Simulation summary

Q: What does r2SCAN meta-GGA give for an O atom (bonded to 3 In; 2.77 Å from the defect) at an O vacancy holding two H (charge +2; as one H on metal and a hydroxyl; the missing O was bonded to 1 In, 1 Ga and 1 Zn; nearest metals Zn at 1.9 Å, In at 2.1 Å, Ga at 2.7 Å, Zn at 3.4 Å and Zn at 3.4 Å) in amorphous InGaZnO4 of low density (5.53 g/cm³) (remark: not checked against measurements; a learned potential made the glass; without the cell's charged background, about 0.2 eV higher per unit of positive charge; with the core hole its sign may differ)?
A: The O 1s binding energy shift without final-state effects, relative to the O average in the defect-free film is 0.08 eV and the initial-state chemical shift of the O 1s XPS binding energy from the same atom's defect-free value is 0.16 eV.